Calculated properties

- (001)-oriented Ag3InLa3 surface in P-1, 14.6 Å film: vdW-DF3-opt1 near-Fermi-level density of states (DOS, window half-width ≈ 0.2 eV) 1.018 states/eV per atom
- Ti2Ta in P6/mmm, (10-11) surface, 9.1 Å film: r2SCAN+SOC (remark: doubtful: the cells may differ in a second way, such as a distortion that only some of them made, so their differences needn't come from the stated change) near-Fermi-level density of states (DOS, window half-width ≈ 0.2 eV) 1.671 states/eV per atom
- InTi4, thin film exposing the (010) face, about 8 Å thick ({001} on the underlying tetragonal axes), with Tl for the outermost In: HSE12 near-Fermi-level density of states (DOS, window half-width ≈ 0.2 eV) 0.256 states/eV per atom, near-E_F spin polarization 2.73 %, maximum local spin moment 1.379 Bohr magnetons
- (001)-oriented Au2Ga4Sc3 surface in C2/m, 14.6 Å film: DFT (PBEsol) near-Fermi-level density of states (DOS, window half-width ≈ 0.2 eV) 0.508 states/eV per atom
- (110)-oriented Heusler AlFe2Mn surface, 7.9 Å film: DFT (PBEsol) (remark: not the ground state) near-Fermi-level density of states (DOS, window half-width ≈ 0.2 eV) 1.290 states/eV per atom, near-E_F spin polarization 12.26 %, maximum local spin moment 1.980 Bohr magnetons
- Fe2CoPtNi2 in P4mm, (110) surface, 3.6 Å film: HISS near-Fermi-level density of states (DOS, window half-width ≈ 0.2 eV) 0.248 states/eV per atom, near-E_F spin polarization -12.07 %, maximum local spin moment 3.385 Bohr magnetons
- (10-10)-oriented In2La6Sb surface in P-62m, 22.6 Å film: DFT (PBEsol) near-Fermi-level density of states (DOS, window half-width ≈ 0.2 eV) 1.472 states/eV per atom
- (101)-oriented B2FeMn2 surface in P4/mbm, 5.1 Å film: r2SCAN meta-GGA near-Fermi-level density of states (DOS, window half-width ≈ 0.2 eV) 0.588 states/eV per atom, near-E_F spin polarization 0.17 %, maximum local spin moment 3.537 Bohr magnetons
- Ti2Ni2Al in P4/mbm, (100) surface, 13.4 Å film: HSE06 hybrid DFT near-Fermi-level density of states (DOS, window half-width ≈ 0.2 eV) 0.572 states/eV per atom
- (11-20)-oriented C4Hf2MoNb surface in R3m, 8.0 Å film: HSE06 hybrid DFT near-Fermi-level density of states (DOS, window half-width ≈ 0.2 eV) 0.240 states/eV per atom
- Al5NiRh2Ru2, thin film exposing the (110) face, about 8 Å thick, with Pt for the outermost Ru: DFT (PBEsol) (remark: doubtful) near-Fermi-level density of states (DOS, window half-width ≈ 0.2 eV) 0.370 states/eV per atom
- SrCa5Zn6 in Cmmm, (010) surface, 7.8 Å film: HSE12 near-Fermi-level density of states (DOS, window half-width ≈ 0.2 eV) 0.577 states/eV per atom
- (10-10)-oriented Pd3Ta surface in P63/mmc, 14.2 Å film: GAM near-Fermi-level density of states (DOS, window half-width ≈ 0.2 eV) 0.631 states/eV per atom
- Mo2Nb2Zr, thin film exposing the (001) face, about 9 Å thick (on the ordered crystal's own axes), with Cr for the outermost Mo: HSEsol near-Fermi-level density of states (DOS, window half-width ≈ 0.2 eV) 0.599 states/eV per atom, near-E_F spin polarization -12.98 %, maximum local spin moment 3.650 Bohr magnetons
- (11-20)-oriented AgGaSc surface in P63/mmc, 8.9 Å film: GAM near-Fermi-level density of states (DOS, window half-width ≈ 0.2 eV) 0.772 states/eV per atom
- (100)-oriented GaIn2Mg5 surface in I4/mmm, 6.7 Å film: DFT (PBEsol) (remark: doubtful) near-Fermi-level density of states (DOS, window half-width ≈ 0.2 eV) 0.516 states/eV per atom
- (100)-oriented As2LaNi surface in P4/nmm, 4.0 Å film: BLYP near-Fermi-level density of states (DOS, window half-width ≈ 0.2 eV) 0.535 states/eV per atom
- Ba2Rh in P-3m1, (10-10) surface, 15.4 Å film: DFT-LDA near-Fermi-level density of states (DOS, window half-width ≈ 0.2 eV) 0.622 states/eV per atom
- (001)-oriented AuSn2Sr surface in Cmcm, 7.0 Å film: r2SCAN meta-GGA (remark: doubtful) near-Fermi-level density of states (DOS, window half-width ≈ 0.2 eV) 0.550 states/eV per atom
- GaAlAsSb in Cm, (010) surface, 8.0 Å film: r2SCAN meta-GGA near-Fermi-level density of states (DOS, window half-width ≈ 0.2 eV) 0.451 states/eV per atom
- Pt2Se3Te in P21/m, nanosheet, 2 layers: DFT-LDA near-Fermi-level density of states (DOS, window half-width ≈ 0.2 eV) 0.276 states/eV per atom
- (101)-oriented Bi2CaRh surface in P4/nmm, 8.2 Å film: SCAN+rVV10 near-Fermi-level density of states (DOS, window half-width ≈ 0.2 eV) 0.341 states/eV per atom
- (001)-oriented AlIn6Mg5 surface in Immm, 13.6 Å film: r2SCAN meta-GGA near-Fermi-level density of states (DOS, window half-width ≈ 0.2 eV) 0.418 states/eV per atom
- (100)-oriented Co2Ge2Y surface in P4/nmm, 6.0 Å film: SG4 near-Fermi-level density of states (DOS, window half-width ≈ 0.2 eV) 0.723 states/eV per atom